- surface step Al(CH$_3$)$_3$(ads) → Al(CH$_3$)$_2$(ads) + CH$_3$(ads) on Al/Ir-terminated IrAl(110) with a preadsorbed CH$_3$ coverage of 7.8 nm⁻², surface cell area 1.02 nm²: optB88-vdW//rev-vdW-DF2 (remark: the same calculation in rev-vdW-DF2 missed its lab check on clean surfaces' barriers; the surface itself rearranges; the layer rearranges into a higher form than its reference, and a lower one may exist; the clean surface was searched harder than the layer; getting through the layer probably has a higher barrier; no saddle was found on the path; it binds differently on the clean surface; the clean surface's value is doubtful) shift in the gas-referenced energy maximum of the proposed path relative to the clean surface 2.99 eV